When the (100) facet of magnesium titanium oxide Mg2Ti3O8 (space group #12) (9.7 Å thick) is calculated with PBE, the mean distance to the nearest neighbour is 1.889 Å, the distance between the film's outermost nuclei is 7.668 Å and the shortest distance between two atoms is 1.824 Å. We ran PBE on MoReS2Te2 (space group #44) and found that its lattice constant a is 7.066 Å, its lattice constant b is 7.366 Å, its lattice constant c is 10.33 Å, its density is 7.433 g/cm³, its mean distance to the nearest neighbour is 2.505 Å and its shortest distance between two atoms is 2.352 Å. When molybdenum at the tungsten position (site 2 of 2) in tantalum tungsten silicide TaW3Si8 (space group #123) (1 out of 6) is calculated with optB88-vdW (remark: doubtful: it includes the strain energy of another functional's geometry), the substitution energy is -0.36 eV. We ran HSE06 on Ca substituting for Y (site 1 of 2) in Y2TaNbO8 (space group C2) (1 in 4) and found that its calculated widest gap near the Fermi level is 4.632 eV, its calculated gap between filled and empty levels is 0.000 eV, its net spin moment of the cell is 0.992 μB and its largest spin moment on one atom is 0.174 μB. When the intermetallic MnFe2Co(110) surface (space group #99) (3.9 Å thick) is calculated with PBEsol, the surface energy is 2.94 J/m². When nitrogen at the oxygen position (5-fold site) in barium strontium titanium oxide BaSrTi2O6 (space group #160) (8.33% N doping) is calculated with PBEsol (remark: doubtful), the largest spin moment on one atom is 0.475 μB. When intermetallic NaTl (space group #227) is calculated with PBE+D3(BJ) (remark: doubtful: it includes the strain energy of another functional's geometry), the formation energy is -0.14 eV per atom. In experiments on NaTl (Fd-3m), the formation enthalpy is -9 kcal/mol (298 K). We ran LDA on the cotunnite-type PbF2(001) surface (3.8 Å thick) and found that its electron affinity is 2.32 eV.